DFT results

Crystal  Symmetry  System  Theory  Remark  Result
tetragonal MgNaAs  P4/nmm  (0 0 1) surface  band alignment in G0W0 (on r²SCAN's bands)  -  ionisation energy by G0W0 3.89 eV; electron affinity by G0W0 at the most stable face 1.50 eV
triclinic Sn₁₅FeBi₁₆O₅₆  P1̄  -  r2SCAN meta-GGA  -  largest atomic moment 1.71 μB; magnetisation 0.02 T
tetragonal Zn₂Pd₂Ba  I4/mmm  (1 1 2) surface  r2SCAN meta-GGA  -  work function 3.2 eV
monoclinic LaP₇  P2₁/c  point defect Ga_P  r²SCAN, against HSE06's band edges  -  defect's acceptor level, above the valence-band top 1.02 eV; defect's deepest level, from the nearer band edge 0.42 eV; peak of the defect's emission 0.64 eV; defect's classical barrier to capture 0.28 eV
SrAu2Ge2  I4/mmm  -  r2SCAN meta-GGA  -  shear modulus 30 GPa; Young's modulus 79 GPa
LaGd7Ga8O24  Cm  (001) surface  r2SCAN meta-GGA  -  surface energy 1.4 J/m2
tetragonal AlLaSrO₄  I4mm  -  r2SCAN meta-GGA  -  formation energy -3.4 eV/atom
tetragonal TiHfAs  I4/mmm  (0 0 1) surface  the study of adsorption in HSE06+D4 (starting from r²SCAN's structures)  -  adsorption energy of H by HSE06+D4 -0.74 eV; adsorption energy of N by HSE06+D4 -0.82 eV; adsorption energy of H less that of N by HSE06+D4 0.09 eV
cubic Ga₂CuRh  Fm3̄m  (1 1 0) surface  RPBE  on (110), next to Cu, Ga and Rh  barrier to splitting gaseous N2 in RPBE 3.72 eV; transition-state energy for splitting N2 in RPBE 3.718 eV; energy of N2's fragments side by side in RPBE 2.37 eV
hexagonal Ru₃Mo  P6̄m2  -  DFT-LDA  -  bulk modulus 341 GPa
rock-salt NiO  -  (1 0 0) surface  r²SCAN+U  -  adsorption energy of H on an anion 1.15 eV
orthorhombic Na₂SiP₂  Ibam  -  a fit to the RPA's screening (on r²SCAN's bands)  -  inverse range of the screening 1.13 Å⁻¹
TaMn3  Fm-3m  -  r2SCAN meta-GGA  -  bulk modulus 105 GPa
CsCl-type GaCo  -  (1 1 0) surface  RPBE  -  adsorption energy of H by RPBE -0.29 eV; adsorption energy of N by RPBE 0.45 eV; adsorption energy of H less that of N by RPBE -0.74 eV
tetragonal ordered Cd₀.₅Zn₀.₅Se  P4̄m2  neutral point defect Vac_Se, in the selenium-rich limit  r2SCAN meta-GGA  -  formation energy 3.0 eV
orthorhombic InCd₂CuS₄  Pmn2₁  -  r2SCAN meta-GGA  -  volume 23 Å³/atom
CaZrSi2O7  C2  -  DFT (PBEsol)  -  shear modulus 62 GPa; Young's modulus 161 GPa
orthorhombic NiTeO₃  Pnma  (0 0 1) surface  r²SCAN+U+rVV10  -  semilocal electron affinity 2.83 eV; semilocal ionisation energy 5.73 eV
cubic AlZr₃C  Pm3̄m  -  r²SCAN+rVV10  -  magnetic moment 0.0 μB/atom
La16Pd15GeSb32  I-42m  -  r²SCAN+rVV10  -  formation energy -1.0 eV/atom
Dy11S16  P21212  (110) surface  RPBE  -  adsorption energy of H by RPBE -0.88 eV
rhombohedral W₂Ta₂O₁₁  R3̄m  point defect Vac_O  the study of a defect (r²SCAN+rVV10, against HSE06's band edges)  -  mid-gap formation energy of an O vacancy at the oxygen-poor limit 1.02 eV
TlAs  P4/nmm  -  r²SCAN+rVV10  -  exfoliation energy 50.2 meV/Å²; exfoliation energy without the dispersion term 32.07 meV/Å²
orthorhombic Rh₅V₂Si  Pbam  -  r2SCAN meta-GGA  -  volume 13 Å³/atom